Simulation summary

crystal	symmetry	case	method	remark	result
hydroxylated w-ZnO(0001) with a bridging OH coverage of 5.6 nm⁻²	-	F atom (bonded to Zn of the surface) of intact adsorbed ClF3, coverage 0.92 per nm²	PBEsol ΔSCF on r2SCAN+rVV10 geometries	its lab check passed, but had no case like this; the slab has an unscreened polarization field; partly dissociated, with a bond stretched by over 18%; the slab's own field lowers the top's lines by roughly 0.2 eV against the substrate's; at best metastable, as a reacted form is lower; a bond of the surface opens	F 1s BE (vs. E_vac of the adsorbate-free surface, one-point calibration to experiment) 686.99 eV
cubic CaO (calcium oxide)	Fm-3m, No. 225	in tension along [110], other stresses relaxed	r2SCAN	not checked against measurements; in r2SCAN an instability sets in before the peak	ε_eng at peak tensile stress 30 %
hafnium at the coincidence-lattice interface of copper (111) with the aluminum-terminated (0001) face of α-phase Al2O3	-	one solute atom per 0.72 nm², matched at 13:4 surface cells, rotated by 13.9°, Al2O3 strained by -4.2% and -4.2%	RPBE	not checked against measurements; an idealized interface, with no sites tried inside the Al2O3; the cell's two interfaces act on each other across the thin layer	segregation energy at the most stable site, relative to a substitutional site in bulk Cu (negative = favorable segregation) -2.15 eV
a 4-atom Mn cluster on β-Si3N4(10-10) with 4.5 NH2 and 4.5 NH per nm²	-	unreacted with the surface	rev-vdW-DF2	the same calculation in r2SCAN+rVV10 missed its lab check; may include a change of the surface itself; its magnetic state differs between methods; the flat form isn't level	energy of the heaped or upright form relative to the flat-lying form -0.36 eV
SiH3N(CH3)2* → SiH2N(CH3)2* + H* on NiSi2(111), Si-terminated, 3.5 N(CH3)2 nm⁻² precoverage	-	1.15 nm² cell	rev-vdW-DF2	-	TS Si···H distance (bond cleavage) 1.75 Å; modulus of the imaginary harmonic frequency of the transition structure on a rigid slab 304 cm^-1; net QTAIM charge on the adsorbate in the transition state -0.28 e; ZPE difference between transition state and initial state -0.06 eV
cubic RuAl (ruthenium aluminide)	Pm-3m, No. 221	random distribution of Ti on the Al sublattice, 6.1 per 100 lattice sites, or 12% of the Al sites	LDA on PBEsol geometries	-	g(EF), electronic density of states per atom at the Fermi level 0.78 states/(eV atom)
amorphous In-Ga-Zn-O (In:Ga:Zn = 2:3:1)	-	15 O atoms (those within 4 Å of the defect) at an O vacancy holding one H (charge +1; as H on metal; the missing O was bonded to 2 In and 2 Ga; nearest metals Ga at 1.9 Å, Ga at 2.4 Å, In at 2.4 Å, In at 2.8 Å and In at 3.4 Å)	r2SCAN	not checked against measurements; a learned potential made the glass; without the cell's charged background, about 0.2 eV higher per unit of positive charge	initial-state ⟨EB(defect) − EB(no defect)⟩ for the O 1s level of the same atoms 0.07 eV
GaN (gallium nitride)	-	silver interstitial, charge +2, spin 1/2, about Cs symmetry, nucleus: N with 4 Ga at 1.94 to 1.95 Å, 2.76 Å from the atom with the most spin	r2SCAN on HSE06 geometries	in a test radical the isotropic part was over 25% off the all-electron value	isotropic part of the nitrogen-14 hyperfine tensor 8.51 MHz; axial part b of the ¹⁴N hyperfine interaction (A∥ = a_iso + 2b) 3.55 MHz
Zn 6-mer on clean Ge(100) reconstructed p(2×2) with buckled dimers	-	unreacted with the surface	rev-vdW-DF2	the same calculation in r2SCAN+rVV10 missed its lab check; may include a change of the surface itself; an atom lies within the surface	energy of the heaped or upright form relative to the flat-lying form 0.73 eV
amorphous InGaZnO4 with 6.9 OH groups/nm²	-	surface O atom (bonded to Ga, and to Ti of the adsorbate; 0.5 Å below the adsorbate-free surface's top heavy atom) beside the adsorbed product of the step O-Ti(OiPr)3* + H2O → O-Ti(OH)(OiPr)2* + iPrOH (earlier: Ti(OiPr)4 binds at O-H and loses OiPr as iPrOH), coverage 0.86 per nm²	PBEsol ΔSCF on r2SCAN+rVV10 geometries	its lab check passed, but had no case like this; one small patch, and a learned potential made the glass; the surface is metastable, as it has a lower form; the product may have lower forms	O 1s BE (vs. E_vac of the adsorbate-free surface, one-point calibration to experiment) 535.18 eV; ΔBE(O 1s) vs. the substrate peak 0.54 eV
a-Ga2O3	-	O atom (bonded to 3 Ga; 3.53 Å from the defect) at interstitial H (charge -1; as a hydroxyl; nearest metals Ga at 2.5 Å, Ga at 2.5 Å, Ga at 2.7 Å, Ga at 2.9 Å and Ga at 3.1 Å)	LAK on r2SCAN geometries	such values missed their lab check; a learned potential made the glass; metals trap two of the electrons	¹⁷O quadrupole coupling constant (C_Q) 4.01 MHz
α-cristobalite SiO2(101) with 4.9 single silanols per nm²	-	reaction O-SbCl2* + H → O-SbCl* + HCl (ligand's removal by a hydrogen atom; following O-H* + SbCl3 → O-SbCl2* + HCl; the grafted Sb is bonded to one O of the surface), 1.63 nm² cell	ωB97M-V//r2SCAN+rVV10	not checked against measurements	activation energy from the adsorbed state 0.25 eV; ETS relative to separated reactants 0.29 eV; reverse barrier from the adsorbed products 1.41 eV; overall reaction barrier, maximum energy rise from any state to a subsequent state, including product desorption 0.36 eV
α-AlF3(01-12), 5c site	-	ligand transfer F* + SiCl(CH3)3 → Cl* + SiF(CH3)3, which hands Cl to a top Al atom (originally bonded to 5 F), 1.92 nm² cell	ωB97M-V//r2SCAN+rVV10	r2SCAN+rVV10 missed its lab check on barriers; a more strongly bound state lies off this path; the ligand ends on another atom	overall activation energy with desorption included, taken as the largest climb from any state to a later one 1.14 eV
hydrogenated amorphous silicon carbide (SiC:H) with 42% H (modelled as Si40C44H60)	-	reaction Si-C + H2S → Si-SH + H-C of one molecule with one Si-C bond, at one 1.86 Å bond picked as typical, with the attacked Si bonded to 1 H and 3 C, and the leaving C to 4 Si at angles of 95°, 104° and 109° to the bond, with the molecule beside it, before it reacts	r2SCAN+rVV10	the glass is a bond-switching model	partial charge of the attacked silicon from Bader analysis 2.76 e; QTAIM charge of the leaving C atom -2.69 e; QTAIM charge of the molecule's S atom 0.04 e; atoms-in-molecules (AIM) net charge of the transferred hydrogen -0.02 e
amorphous ternary oxide containing gallium and zinc in a mole ratio of 1 to 2	-	O atom (bonded to 1 Ga and 3 Zn; 2.67 Å from the defect) at an O vacancy holding one H (charge -1; as H on metal; the missing O was bonded to 4 Zn; nearest metals Zn at 1.8 Å, Zn at 1.8 Å, Zn at 2.0 Å, Zn at 2.2 Å and Ga at 3.1 Å)	r2SCAN	not checked against measurements; a learned potential made the glass; it may ionize in a larger cell; metals trap two of the electrons, and in HSE06 such forms are almost never as stable as charge +1; without the cell's charged background, about 0.2 eV higher per unit of positive charge; with the core hole its sign may differ	initial-state O 1s binding energy relative to the average for oxygen in the defect-free film 0.38 eV; O 1s BE shift (initial state only, same atom, defective minus pristine) -0.08 eV
(2×1)-O on Mo(110), 0.5 ML, threefold hollow adsorption	-	band of the antisymmetric N-H stretch of NH2 bonded to Mo and N (one mode per cell) at the reacting site after the step N2H4 → NHNH2* + H* (N2H4 dissociates at a bond to H), 1.1 nm² cell	r2SCAN+rVV10	such values missed their lab check in r2SCAN+rVV10; the product may have lower forms	ω_harm 3440 cm^-1; anharmonicity-corrected wavenumber (Morse model) 3273 cm^-1; harmonic vibrational frequency upon H-to-D isotopic substitution 2542 cm^-1
Si-O scission of Si(CF3)(OH)2-OSiH3 by OH⁻ in water, modelling a low-k film or a silane-derived monolayer	-	3 further explicit waters, etchant at 1 mol/L, associative path	ωB97M-V/SMD//B3LYP-D4	this method missed its lab check	relative Gibbs energy of the pre-reactive complex (25 °C, separated reactants as zero) -35.9 kJ mol⁻¹; first transition-state Gibbs energy referenced to infinitely separated reactants (silicon–oxygen bond formation and 2 hydrogen transfers, 25 °C) 12.2 kJ mol⁻¹; free energy of the adduct intermediate relative to the isolated reactants at 25 °C -50.9 kJ mol⁻¹; ΔG of TS2 vs. separated reactants (Si–O cleavage, 25 °C) -4.0 kJ mol⁻¹; Gibbs free energy change from the separated reactants to the product complex at 25 °C -27.5 kJ mol⁻¹
transition state of the gas-phase ligand exchange PtH2(MeCp)(CH3) + AlH3 → PtH3(MeCp) + AlH2(CH3)	-	singlet path, step 2 of 2	ωB97X-D3(BJ)	-	bond order (Mayer) of the longer extra hydrogen–aluminum bond joining the two reactants 0.15; net Hirshfeld charge on the first reactant moiety 0.06 e
CHCC(O)O_ads on iridium (100)	-	-	RPBE//rev-vdW-DF2	the same calculation in rev-vdW-DF2 missed its lab check	energy of formation from CH4(g), H2O(g) and H2(g) 5.07 eV
LaCl3(10-10) facet	-	top La atom (originally bonded to 8 Cl) carrying 3 Me2amd (the surface has 3 Cl fewer; Me2amd = N,N'-dimethylacetamidinate), 1.96 nm² cell	r2SCAN+rVV10	a state may be metastable	Bader charge of the La atom 2.14 e; Σq_Bader over the ligands -1.86 e; Δz(La), outward positive 0.82 Å; smallest bond length linking the lanthanum atom to the surface 3.00 Å; number of bonds still linking the La atom to the surface 4
amorphous In-Ga-Zn-O (In:Ga:Zn = 5:1:6)	-	O atom (bonded to 2 In and 2 Zn at 2.02 to 2.23 Å), defect-free, quenched sample 7	r2SCAN with semicore states	such values missed their lab check; a learned potential made the glass	¹⁷O quadrupole coupling constant (C_Q) 3.56 MHz
reaction CH2C(CH2)NC* → CH2CCH2* + CN* on Ni-terminated δ-Ni2Si(100) (axes b < a < c) precovered with 8.6 SiCl per nm²	-	1.05 nm² cell	rev-vdW-DF2	this method missed its lab check on clean surfaces' barriers; the layer has a lower arrangement that the search missed; the layer rearranges into a higher form than its reference, and a lower one may exist; it binds differently on the clean surface	coverage-induced shift of the transition-state energy from its clean-surface value, both relative to the gas phase 3.50 eV
CdTe (cadmium telluride)	-	defect pair of a phosphorus-on-tellurium substitution and a missing tellurium atom, charge +1, Cs symmetry, local vibrational mode: the 4th highest of 4 found about its light atoms, mostly of atoms other than the defect's P	r2SCAN	may lie within the host's longitudinal optical band	harmonic vibrational wavenumber 163 cm^-1
sub-surface interstitial N below Co(0001) in its ferromagnetic state	-	the most weakly bound atom of an adsorbed layer of 10.5 N atoms/nm² (5 per cell), with the others left on the surface, most stable site 2.15 to 4.3 Å deep	rev-vdW-DF2	this method missed its lab check on pure metals	ΔE relative to on-surface N -0.26 eV